Y4ZrN5 (I4/m), neutral Zr-on-Y antisite, 30-atom cell | vdW-DF-cx | N(E) within ~0.4 eV of EF 0.184 states/eV per atom
VCrPt6 (P4/mmm) | LDA | N(E) within ~0.4 eV of EF 0.966 states/eV per atom | electron spin polarization in an energy window around EF 53.23 % | maximum spin magnetic moment on a single atom 2.850 Bohr magnetons | local orbital moment on the most magnetic species 0.136 Bohr magnetons | E_mix (ref. VPt3 and CrPt3, both Pm-3m) -18.82 meV atom⁻¹
TiNiGe (P4/nmm), neutral Ti-on-Ni antisite, 24-atom cell | HISS | N(E) within ~0.4 eV of EF 0.369 states/eV per atom
PdIr2Si2 (No. 12) | HSE06 | N(E) within ~0.4 eV of EF 0.357 states/eV per atom
Pt4SSe6Te (No. 1), antimony at the sulfur position (Sb_S), 1-in-4 replacement | HSE06 | N(E) within ~0.4 eV of EF 0.113 states/eV per atom
Sc6Ag5Bi (Immm), neutral Ag vacancy (site 3 of 3), 24-atom cell | HISS | N(E) within ~0.4 eV of EF 0.528 states/eV per atom
In2AlN2As (Imm2), Hg substituting for In, 1 in 10 | HSE06 | N(E) within ~0.4 eV of EF 0.076 states/eV per atom
Mg6LaSc (No. 123) | vdW-DF-cx | N(E) within ~0.4 eV of EF 0.557 states/eV per atom
NbPd5Zn (P4/mmm) | r²SCAN | N(E) within ~0.4 eV of EF 0.234 states/eV per atom
TiNb2Si2 (No. 127) | GGA-PBEsol | N(E) within ~0.4 eV of EF 0.381 states/eV per atom
Y2ZnAl (Amm2), Cd substituting for Zn, 1 in 6 | r²SCAN | N(E) within ~0.4 eV of EF 0.876 states/eV per atom
Ca4La2As3O2 (No. 139) | OFR2 | N(E) within ~0.4 eV of EF 0.260 states/eV per atom
Ti2GaC MAX phase, molybdenum at the titanium position (Mo_Ti), 1-in-16 replacement | WC | N(E) within ~0.4 eV of EF 0.384 states/eV per atom
HfNbMo2N4 (P3m1) | r²SCAN+SOC | N(E) within ~0.4 eV of EF 0.489 states/eV per atom
ZrNiSi (No. 129), copper at the nickel position (Cu_Ni), 1-in-8 replacement | BLYP | N(E) within ~0.4 eV of EF 0.606 states/eV per atom
Ca2RhIn3 (No. 166) | r²SCAN+D3(BJ) | N(E) within ~0.4 eV of EF 0.477 states/eV per atom